We ran DFT (LDA) on a two-dimensional crystal of W₃S₄Se₂ (both in-plane lattice constants changed by -1.2%) and found that its calculated smallest direct gap is 1.865 eV.
We ran DFT (r2SCAN) on CdSnO2 [P4mm] and found that its calculated smallest direct gap is 1.315 eV.